Calculated properties

PBEsol gives the (100) surface plane of LaBi2Sb2 (Cmcm, no. 63) (6.7 Å film) a work function of 3.99 eV.

vdW-DF-C09 gives Ir substituting for Al in purple plague (AuAl2) (Fm-3m) (1 in 16) a density of states within about 0.4 eV of the Fermi level of 0.350 states/eV per atom.

r2SCAN predicts that TiTaMo6 (P4/mmm, no. 123) has a density of states within about 0.4 eV of the Fermi level of 0.625 states/eV per atom.

r2SCAN predicts that a (100) film of Rh6CoPt2 (about 11 Å thick (on the ordered crystal's own axes), with Ir for the outermost Rh) (remark: doubtful) has a work function of 5.06 eV.

LDA gives the (001) surface plane of ZrTaSi (I4/mmm, no. 139) (21.9 Å film) a work function of 3.37 eV.

r2SCAN predicts that the (100) surface plane of K2CdCl4 (C2/m, no. 12) (17.2 Å film) has a calculated band gap of 4.39 eV.

r²SCAN+SOC predicts that the (11-20) surface plane of Sr2LaRh (R3m, no. 160) (10.4 Å film) has a work function of 2.49 eV.

r2SCAN predicts that the neutral Ta vacancy in TaW5Mo2 (I4/mmm, no. 139) (32-atom cell, from the pure elements) has a formation energy of 4.65 eV.

r2SCAN predicts that HoAu2Si2 (I4/mmm) has a density of states within about 0.2 eV of the Fermi level of 0.922 states/eV per atom, a spin polarisation near the Fermi level of -73.85 % and a largest spin moment on one atom of 3.722 μB.

PBEsol gives the (100) surface plane of Pd2Au5Ag2 (C2/m, no. 12) (8.5 Å film) (remark: doubtful) a work function of 4.94 eV.

PET-OMat-S (machine-learned potential) predicts that Zr4ZnInC2 (P-6m2) has an elastic constant C44 of 46.60 GPa, a Poisson's ratio (Hill average) of 0.254, a longitudinal speed of sound in a polycrystal of 5.310 km/s, a transverse speed of sound in a polycrystal of 3.049 km/s and an elastic Debye temperature of 385.9 K.

PBEsol gives Rb2VSe5 (C2, no. 5) (remark: not the ground state) a density of states within about 0.2 eV of the Fermi level of 0.289 states/eV per atom, a spin polarisation near the Fermi level of 74.27 % and a largest spin moment on one atom of 0.711 μB.

PBEsol predicts that CaPtSi (Pnma, no. 62) has a density of states within about 0.4 eV of the Fermi level of 0.439 states/eV per atom.

LDA predicts that the (11-20) surface plane of ordered Ba0.5Ca0.5S (P6_3/mmc, no. 194) (8.3 Å film) (remark: doubtful: it includes the strain energy of another functional's geometry) has a surface energy of 0.82 J/m2.

r2SCAN gives a (10-10) film of HfRhAs (about 11 Å thick (on the ordered crystal's own axes), with Zr for the outermost Hf) a work function of 3.33 eV.

PET-OMAD-S (machine-learned potential) predicts that the neutral As vacancy in CaYNi2As2 (P-3m1, no. 164) (24-atom cell, from the pure elements) has a formation energy of 3.86 eV.